Computed values

Calculations on a Zn atom (bonded to 4 O; 2.44 Å from the defect) at interstitial H (charge -1; as a hydroxyl; nearest metals Zn at 2.4 Å, Zn at 2.4 Å, Ga at 2.5 Å, Zn at 2.9 Å and Zn at 3.1 Å) in amorphous Ga-Zn oxide (Ga:Zn = 1:2) with HSE06 on r²SCAN geometries (remark: such values missed their lab check; a learned potential made the glass; metals trap two of the electrons, and in HSE06 such forms are almost never as stable as charge +1; includes a lasting rearrangement of the glass) yield a nuclear quadrupole coupling constant C_Q of ⁶⁷Zn of 38.3 MHz. With a mean-field microkinetic model on rev-vdW-DF2 (worse than guessing on published processes), we obtain for Ir deposited on Ir(211) by thermal ALD with alternating Ir(MeCp)(CHD) and H2 pulses (doses: 10 Pa for 2 s then 100 Pa for 10 s, with 5 s purges, chd: 1,3-cyclohexadiene) (remark: this model missed its lab check; every site acts as a step edge in the model; the precursor already loosens a ligand as it lands; the model has no sink for the precursor's carbon, so any that stays limits growth; by-products leave only because the model's crowding weakens their binding; self-limited growth, with solid C favoured; not yet steady; growth that counts as self-limited may still rise with the dose) a net Ir loading per cycle at T = 200 °C of 0.63 atoms/nm². With r²SCAN with HSE06 band edges, we obtain for the Ar interstitial in ordered AlSb0.125As0.875 in F-43m (ordered phase of the alloy, optimal growth conditions for incorporation, Ar chemical potential 0 eV relative to its elemental reference) (remark: a lower state may be missing; not checked against measurements) a defect formation energy at the valence band maximum (q = 0) of 4.20 eV and a defect formation energy with EF halfway between the VBM and CBM of 4.20 eV. Calculations on Ni replacing La in A-type lanthanum(III) oxide (spin-polarized, total moment 3 μB at charge state 0 and 2 μB at charge state -1) with DD-r²SCAN (remark: the host also self-traps holes; such barriers missed their lab check, and real ones can be far lower) yield a non-radiative hole-capture barrier by Marcus theory, starting from charge state -1 of 0.07 eV. With r²SCAN molecular dynamics, we obtain for the recoil ejection of F from the surface of non-crystalline HfO2 with F, in reconstructed form (F knocked outward at 0° to the surface normal, no atom higher, 1 F-Hf bond to the substrate, 1.19 nm² supercell at 0 K) (remark: not checked against measurements; the fragment may still share charge with the slab where its flight was stopped; a learned potential made the glass; from the kinematics of one elastic head-on hit from behind, so not a sputtering threshold) an E_min for He ions to deliver the threshold recoil of 13.6 eV, an E_min for Ne ions to deliver the threshold recoil of 7.84 eV, an E_min for Ar ions to deliver the threshold recoil of 8.96 eV, an E_min for Kr ions to deliver the threshold recoil of 13.0 eV, an E_min for Xe ions to deliver the threshold recoil of 17.7 eV and a threshold electron energy for knock-on ejection of 63.8 keV. With PBEsol ΔSCF on r²SCAN geometries, we obtain for Sn replacing Zn in cubic zinc(II) sulfide (charge +2, atom: Sn with 4 S at 2.42 Å, part of the defect) (remark: such values missed their lab check, which had only other elements; less sure, as charge may have moved towards the hole) a Sn 3d binding energy minus that of tin substituting for zinc in charge state 0 of 2.20 eV. With r²SCAN ΔSCF on HSE06 geometries, we obtain for an O atom (bonded to 3 In at 2.06 to 2.19 Å and 1 Zn at 2.13 Å; 3.3 Å from the defect's centre; 5.1 Å into the amorphous InGaZnO4 from the interface) at an O vacancy with added N (charge -1; 2.5 Å into the amorphous InGaZnO4 from the interface) in a stack of amorphous InGaZnO4 capped with amorphous Al2O3 (remark: atoms' shifts narrowly missed their lab check; one small model of the interface; includes a wider rearrangement of the stack) an O 1s binding energy shift with respect to the same atom without the defect of 0.03 eV. Calculations on Mg on Si's site next to Ti on Si's site in 4H-SiC in P63mc (4H polytype, charge 0, C1 symmetry, local vibrational mode: the 4th highest of 4, mostly of atoms other than the defect's Mg, in a phonon gap) with DFT-r2SCAN (remark: its lab check passed, but had no case like this; the ground state's spin is unsure) yield a wave number within the harmonic approximation of 651 1/cm and a harmonic wavenumber ν̃ of the ²⁶Mg-labelled defect (²⁶Mg replacing ²⁴Mg) of 651 1/cm. Calculations on the product complex of the gas-phase silylation Cu(hfac)(cod) + SiH4 → Cu(SiH3)(cod) + Hhfac (singlet; Hhfac: hexafluoroacetylacetone (enol), cod: 1,5-cyclooctadiene, hfac: hexafluoroacetylacetonate) with ωB97X-D3(BJ) yield an interatomic distance R(Cu-O) for the bond cleaved during the reaction of 2.02 Å, a Mayer bond order of the Cu–O bond broken in the reaction of 0.44, an interatomic distance R(H-Si) for the bond cleaved during the reaction of 4.85 Å, a Mayer bond order of the H–Si bond broken in the reaction of 0.00, a Cu–Si distance (bond formed in the reaction) of 2.30 Å and a Cu-Si MBO (bond formed on reaction) of 0.80. Calculations on gaseous Pt(acac)2 (name: bis(acetylacetonato)platinum) with G0W0@ωB97X-D3(BJ)//ωB97X-D3(BJ) (remark: not checked against measurements) yield an ionization energy of occupied level 13, counted from the highest, degenerate levels grouped of 13.6 eV, an ionization energy of occupied level 14, counted from the highest, degenerate levels grouped of 13.8 eV, an ionization energy of occupied level 15, counted from the highest, degenerate levels grouped of 14.3 eV, an ionization energy of occupied level 16, counted from the highest, degenerate levels grouped of 14.4 eV, an ionization energy of occupied level 17, counted from the highest, degenerate levels grouped of 14.4 eV and an ionization energy of occupied level 18, counted from the highest, degenerate levels grouped of 14.7 eV. Calculations on solid Co(C6H12N3OS)3 (C6H12N3OS has SMILES CN(C)C(=O)N=C([S-])N(C)C) (molecular crystal, space group P21/c, Z = 4 in the primitive cell) with rev-vdW-DF2 yield a density of 1.444 g/cm^3 and a lattice parameter along the unique axis of 11.929 Å. Calculations on an O atom (bonded to 4 Zn; 2.60 Å from the defect) at interstitial H (charge -1; as H on metal; nearest metals Zn at 1.7 Å, Ga at 1.9 Å, Zn at 2.1 Å, Ga at 2.4 Å and Zn at 2.9 Å) in amorphous mixed oxide of indium, gallium and zinc in the atomic proportions 1:3:6 with DFT-r2SCAN (remark: such values missed their lab check; a learned potential made the glass; usually not the lowest form at this charge) yield a C_Q(¹⁷O) of 1.43 MHz and an EFG tensor asymmetry of 0.58. Calculations on Hf on Al's site next to Zn on Al's site in alpha-Al2O3 in R-3c (charge -1, spin 1/2, about C1 symmetry, nucleus: O with 3 Al at 1.81 to 1.94 Å and 1 Hf at 2.08 Å, 2.08 Å from the atom with the most spin) with DD-PBE0 on HSE06 geometries yield a ¹⁷O isotropic hyperfine coupling constant of 2.70 MHz, an electron–nuclear dipolar coupling constant T for ¹⁷O (A∥ = A_iso + 2T) of -6.12 MHz, an e²qQ/h for ¹⁷O of 2.13 MHz and a local spin population from Voronoi analysis of 0.071 electrons. With TASK, we obtain for Ga at the As site near the interface of pseudomorphic Al0.25Ga0.75As on a GaAs(001) substrate (0.9 Å into the GaAs from interface 1, site bonded to 4 Ga) (remark: one site in one model; not converged with the cell's size; the same calculation in HSE06 missed its lab check) a disproportionation energy U_eff for 2 D^q → D^(q+1) + D^(q−1), q = +1 of 0.31 eV, a disproportionation energy U_eff for 2 D^q → D^(q+1) + D^(q−1), q = 0 of 0.37 eV and a disproportionation energy U_eff for 2 D^q → D^(q+1) + D^(q−1), q = -1 of 0.44 eV. Calculations on the reaction PtF6* → PtF5* + F* on Si-terminated PtSi(011) (axes b < a < c) precovered with 3.8 CH3 per nm² (in-plane cell area 1.58 nm²) with harmonic transition-state theory on optB88-vdW//rev-vdW-DF2 (remark: the same calculation in rev-vdW-DF2 missed its lab check on clean surfaces' barriers; an adsorbed state may be short-lived; it may split as it lands; no saddle, as the path falls straight to the products; may be too fast, as any rise to the separated fragments isn't counted; further bonds break past the saddle) yield a log10 of the forward rate coefficient in s⁻¹ at 200 °C of 13.0, a log10 of the forward rate coefficient in s⁻¹ at 300 °C of 13.1 and a log10 of the forward rate coefficient in s⁻¹ at 400 °C of 13.1. Calculations on the reaction Si3H8(g) → Si2H5* + SiH3* (dissociative adsorption) at two top atoms that face each other across a trough (bare Si and bare Si) on otherwise H-terminated Si(110) (A = 1.25 nm² per surface cell) with transition-state theory on HSE06-D3(BJ)//r²SCAN+rVV10 (remark: r2SCAN+rVV10 missed its lab check on barriers) yield a log₁₀ of the first-order rate constant for reaction from the adsorbed state, in s⁻¹, at 400 °C of 9.2, a log₁₀ of the first-order rate constant for reaction from the adsorbed state, in s⁻¹, at 600 °C of 10.1, a log₁₀ of the first-order rate constant for reaction from the adsorbed state, in s⁻¹, at 800 °C of 10.6 and a log₁₀ of the first-order rate constant for reaction from the adsorbed state, in s⁻¹, at 1000 °C of 11.0. With DFT-r2SCAN, we obtain for an O vacancy near the interface of SiO2 on Si3N4 (model 2) (2-coordinated site (all Si) in a-SiO2, 0.6 Å away from interface 1, EF at the top of the a-Si3N4 valence band, μ set by molecular O2) (remark: one site in one model; not checked against measurements) a ΔHf (q = +2) of 5.52 eV, a ΔHf (q = +1) of 5.64 eV, a ΔHf (q = 0) of 5.72 eV, a ΔHf (q = -1) of 8.43 eV and a ΔHf (q = -2) of 12.48 eV. Calculations on the Si interstitial in ordered Mg0.75Cd0.25Te in P-43m (ordered alloy) with DFT-HSE06 (remark: a lower state may be missing; a charge may not be stable; a further charge may be stable; this method missed its lab check) yield a lower end of the stable charge-state range of -2 e. With transition-state theory with Eckart tunneling on CCSD(T)//ωB97X-D3(BJ), we obtain for the gas-phase formation of SiH2ClCH3 and BH2CH3 from SiHCl(CH3)2 and BH3 via ligand exchange (remark: not checked against measurements) a log₁₀[k∞(100 °C)/(cm³ molec⁻¹ s⁻¹)] of -23.2, a log₁₀[k∞(200 °C)/(cm³ molec⁻¹ s⁻¹)] of -21.3, a log₁₀[k∞(300 °C)/(cm³ molec⁻¹ s⁻¹)] of -20.0 and a log₁₀[k∞(400 °C)/(cm³ molec⁻¹ s⁻¹)] of -19.1. With DFT-PBEsol, we obtain for the band of the N-H stretch of hydrogen-bonded NH2 bonded to Al (one mode per cell) at the reacting site before the step N-H* + N-Hf(NH2)3* → (N)2Hf(NH2)2* + NH3 (earlier: HfCl4 binds at N-H and loses Cl as HCl, then NH3 replaces the grafted group's Cl with NH2, releasing HCl (three times)) on AlN(10-10) with 1 ML NH2 atop surface Al and 1 ML H atop surface N (one per site) (in-plane cell area of 0.9 nm²) (remark: another conformer than in r2SCAN+rVV10) an average interatomic distance in the bonds that stretch of 1.031 Å. Calculations on an H interstitial near where pseudomorphic In0.5Ga0.5P meets the (001) face of GaAs (0.4 Å into GaAs from interface 1, bonded to 1 P in charge state +1 and to 1 Ga in charge state -1) with DFT-HSE06 (remark: one site in one model; a metastable level; its depth differs with its charge; this method missed its lab check) yield an ε(0/-1) − E_VBM, GaAs of 0.50 eV, an Ec − E(0/-1), GaAs of 0.74 eV, an ε(0/-1) − E_VBM, In0.5Ga0.5P of 0.86 eV and an Ec − E(0/-1), In0.5Ga0.5P of 0.90 eV. With RPBE on rescaled rev-vdW-DF2 geometries, we obtain for Mg in place of one Si atom 5.0 Å below the Ni/Si-terminated NiSi(010) surface (axes b < a < c) (remark: the same calculation in rev-vdW-DF2 missed its lab check on pure metals) a Mg_Si defect formation energy with chemical potentials from solid Mg and solid Si of 0.75 eV. With DFT-PBEsol, we obtain for the band of the antisymmetric C-H stretch of CH2 bonded to C and three Mo (one mode per cell) at the reacting site after the step ZnEt2 → ZnEt* + Et* on bare molybdenum (110) substrate (in-plane cell area of 1.1 nm²) (remark: the product may have lower forms) an average interatomic distance in the bonds that stretch of 1.144 Å. Calculations on Be replacing Ga paired with B replacing Ga in hexagonal gallium(III) nitride (charge 0, spin 1/2, about Cs symmetry, nucleus: N with 1 B at 1.60 Å and 2 Ga at 2.01 Å, with the most spin) with DFT-HSE06 yield a p-orbital spin population in the atom's PAW sphere of 0.529 electrons.